At the HSEsol level, the (110) surface of Sc3RuPt2 [P4/mmm] (7.0 Å film) (remark: doubtful: it includes the strain energy of another functional's geometry) shows a surface energy per unit area of 1.86 J/m².